1. monoclinic CoMn₅Se₁₂ (C2/m): r2SCAN+rVV10 mean Bader basin volume (Co) 10.2 Å³, mean Bader basin volume (Mn) 10.1 Å³, mean Bader basin volume (Se) 25.9 Å³
2. Cu2ZnTeO6 (C2/c): r²SCAN elastic constant (C44) 40.6 GPa, elastic constant (C55) 32.4 GPa, elastic constant (C66) 33.1 GPa, elastic constant (C15) 27.4 GPa, elastic constant (C25) -12.3 GPa, elastic constant (C35) -9.9 GPa